[r2SCAN+U] RbMnAs₂O₇ (P-1): volume = 14.9 Å³ per atom